crystal	space group	case	functional	remark	surface energy σ [J m⁻²]
Pd2P2O7	C2/c	(100) surface	DFT-r2SCAN	may be polar	1.4
La6Ni6P16S (11-1)	Cm, #8	no spin	DFT-r2SCAN	-	1.1
ThSb2O7 (011)	Imma, #74	-	DFT-r2SCAN	-	1.4
Tl2PdAs4Se8	P-1	(10-2) surface	r²SCAN+rVV10	-	0.2
AcScO3 (actinium scandium oxide)	R-3c, #167	(01-15) facet	DFT-r2SCAN	-	1.4
Sr3LaTiNb3O12 (10-10)	R-3m, #166	-	DFT-r2SCAN	-	1.3
Zn2PI (100)	Pna21, #33	-	r²SCAN+rVV10	-	0.5
Se5S (010)	C2/c, #15	-	r²SCAN+rVV10	-	0.2